First-principles data

## ZnTi5Nb6O26(001) (P2/m, #10)
r2SCAN meta-GGA results
adsorption energy of NH3 by the try's functional: -0.94 eV